First-principles data

MS0 predicts that tristrontium aluminate (Sr3Al2O6) (space group I4/mmm) ((100) plane strained biaxially by +2.4%, remaining dimensions unchanged) has a theoretical electronic band gap of 2.44 eV. When unstrained Sr3Al2O6 (Pa-3) is measured, the band gap is 6.3 eV.

BEEF-vdW gives PbZnSSe (space group P63mc) (constrained to the HgZnSSe lattice) a theoretical electronic band gap of 0.71 eV.

HSE predicts that Sr2MnMoO6 (space group I4/m) (remark: doubtful) has a theoretical electronic band gap of 0.00 eV.

r²SCAN predicts that Y3Sb2Te (space group P-3m1) has a theoretical electronic band gap of 0.00 eV.

HSE gives La2Lu2SiGeO (space group Cmcm) a theoretical electronic band gap of 0.00 eV.

evGW@r2SCAN predicts that C18Br6 (space group Fdd2) (at 1.5 GPa) has a theoretical electronic band gap of 2.77 eV.

HSE gives Pt10PbSi (space group Pmmm) a theoretical electronic band gap of 0.00 eV.

GGA-PBEsol gives Cd6LaSc (space group P4/mmm) (biaxial ε∥ = +1.6%, (001) plane) a theoretical electronic band gap of 0.00 eV.